Compound  Symmetry  Method  Result  lab value
HgN3Zr4  P6_3/mmc, hexagonal  DFT (r2SCAN)  ρ 8.63 g/cm^3; energy relative to competing phases 13 meV per atom; cohesion energy 6.23 eV per atom; N(EF) 0.39 per eV per atom  -
NSc3Zr  P6_3/mmc, hexagonal  DFT (r2SCAN)  ρ 4.17 g/cm^3; energy relative to competing phases 37 meV per atom; cohesion energy 5.36 eV per atom; N(EF) 0.70 per eV per atom  -
PrB4  P4/mbm  DFT (r2SCAN)  ρ 5.57 g/cm^3; energy relative to competing phases -57 meV per atom; N(EF) 0.09 per eV per atom  density 5.74 g/cm³ (tetragonal)
Ba2GeTe4  P2_1/m, monoclinic  r²SCAN+rVV10  ρ 5.37 g/cm^3; energy relative to competing phases 33 meV per atom; cohesion energy 3.87 eV per atom  -
Hf3Zr3O10Se2  Pc  r²SCAN+rVV10  ρ 8.37 g/cm^3; cohesion energy 7.42 eV per atom  -
Al4Au3Pd3Zn2  P-3m1, trigonal  DFT (r2SCAN)  ρ 10.65 g/cm^3; energy relative to competing phases 59 meV per atom; cohesion energy 3.87 eV per atom; N(EF) 0.23 per eV per atom  -
Bi7GdGe7MnTe20  Cm, monoclinic  r²SCAN+rVV10  ρ 7.00 g/cm^3; energy relative to competing phases 43 meV per atom; cohesion energy 3.16 eV per atom  -
CsHfN9Y3Zr4  P3m1, trigonal  r²SCAN+rVV10  ρ 7.13 g/cm^3; cohesion energy 6.73 eV per atom; N(EF) 0.188 per eV per atom  -
H5N8O2Re3W2  P1, triclinic  r²SCAN+rVV10  ρ 9.77 g/cm^3; energy relative to competing phases 4 meV per atom; cohesion energy 5.47 eV per atom  -
PbMg39O40  Fmmm  DFT (r2SCAN)  ρ 3.93 g/cm^3; energy relative to competing phases 50 meV per atom; cohesion energy 5.18 eV per atom  -
Sc2W5B7  Cmcm  DFT (r2SCAN)  ρ 11.91 g/cm^3; energy relative to competing phases 18 meV per atom; cohesion energy 7.10 eV per atom; N(EF) 0.23 per eV per atom  -
C5Hf4W  P6_3/mmc, hexagonal  DFT (r2SCAN)  ρ 13.32 g/cm^3; energy relative to competing phases 18 meV per atom; cohesion energy 8.03 eV per atom; N(EF) 0.08 per eV per atom  -
Co4CsCu3Mn2O12  P-1, triclinic  r²SCAN+U  ρ 5.35 g/cm^3; energy relative to competing phases 17 meV per atom  -
CrO5Sr3  P4/nmm, tetragonal  r²SCAN+U  ρ 4.33 g/cm^3  -
Al2Cu3LaO12Ta2  Pn-3, cubic  DFT (r2SCAN)  ρ 7.52 g/cm^3; energy relative to competing phases 67 meV per atom; cohesion energy 6.20 eV per atom; N(EF) 0.43 per eV per atom  -
Zn16Sn8Si8P31H  P1  DFT (r2SCAN)  ρ 3.99 g/cm^3; energy relative to competing phases 27 meV per atom; cohesion energy 3.34 eV per atom  -
Ba5Sn3  P6_3/mcm, hexagonal  r²SCAN+rVV10  ρ 4.93 g/cm^3; cohesion energy 3.39 eV per atom; N(EF) 1.134 per eV per atom  -
Ge2Re  I4/mmm, tetragonal  DFT (r2SCAN)  ρ 12.37 g/cm^3; energy relative to competing phases 285 meV per atom; cohesion energy 4.82 eV per atom; N(EF) 0.48 per eV per atom  -
ScBO  P-3m1  DFT (r2SCAN)  ρ 3.22 g/cm^3; cohesion energy 6.48 eV per atom; N(EF) 0.093 per eV per atom  -
Ga2Lu3O18ScSr9  P-3c1, trigonal  DFT (r2SCAN)  ρ 6.33 g/cm^3; energy relative to competing phases 26 meV per atom; cohesion energy 5.86 eV per atom  -
AlGa2Ge5Pt8  Pm, monoclinic  OFR2  ρ 13.59 g/cm^3; N(EF) 0.25 per eV per atom  -
BaP4Rh2  Fddd, orthorhombic  DFT (r2SCAN)  ρ 5.90 g/cm^3; cohesion energy 4.62 eV per atom; N(EF) 0.475 per eV per atom  -
CoGa2Rh  Fm-3m, cubic  DFT (PBEsol)  ρ 9.98 g/cm^3; energy relative to competing phases 38 meV per atom; N(EF) 0.43 per eV per atom  -
GeO8PbZr2  I-42m, tetragonal  DFT (r2SCAN)  ρ 7.16 g/cm^3; energy relative to competing phases 43 meV per atom; cohesion energy 5.93 eV per atom  -